Ba2ZnO2Cl2 [C2/m]
functional: HSE06
mean interatomic distance between chlorine and its 12 nearest neighbouring atoms: 3.470 Å